DFT results

Calculations on monoclinic Na2Te2O5 (C2/c) with r²SCAN yield a formation energy from the elements of -1.45 eV/atom.
With r2SCAN+rVV10, we obtain for alpha-CdSO4 a formation energy from the elements of -1.58 eV/atom. Experimentally, CdSO4 (Pmn21) has a formation enthalpy of -933.4 kJ/mol (single crystal, 298 K).
With HSE, we obtain for monoclinic NaMgBO3 (C2/c) a formation energy from the elements of -2.49 eV/atom.
Calculations on rhombohedral La2Al17 (R-3m) with GGA-PBEsol yield a formation energy from the elements of -0.16 eV/atom.
With r2SCAN+rVV10, we obtain for monoclinic CuIn5Te8 (C2) a formation energy from the elements of -0.40 eV/atom.
Calculations on orthorhombic Mo16Ni31Ru (Fmm2) with r²SCAN yield a formation energy from the elements of -0.04 eV/atom.
Calculations on trigonal Cs2SeS (P31m) with r²SCAN yield a formation energy from the elements of -1.13 eV/atom.
With r²SCAN, we obtain for GaRuO4 (P2/c) a formation energy from the elements of -1.45 eV/atom.
Calculations on Nb3Tc (P4/mmm) with r²SCAN yield a formation energy from the elements of -0.22 eV/atom.
Calculations on Ag5InSn (P21/m) with r²SCAN yield a formation energy from the elements of -0.01 eV/atom.
Calculations on anhydrite (CaSO4) (Cmcm) with r²SCAN yield a formation energy from the elements of -2.39 eV/atom. Measurements on it find a formation enthalpy of -1434.5 kJ/mol (anhydrite, 298 K).
With r²SCAN, we obtain for triclinic AgCo7Ge8Te8 (P1) a formation energy from the elements of -0.06 eV/atom.